DFT results

HSE06 predicts that vanadium (V, which isn't a vacancy) on Hf's site in monoclinic HfO2 in P21/c (net spin 0 μB at charge +1 and 1 μB at charge 0) (remark: such barriers missed their lab check, and real ones can be far lower) has a Marcus capture barrier (electron capture at charge +1) of 2.07 eV.